At the r²SCAN+rVV10 with HSE06 band edges level, cubic Y2Ti2O7(110) covered by cubic BeS(110) shows a valence offset (film less substrate) of 1.23 eV and a conduction offset (film less substrate) of 0.806 eV.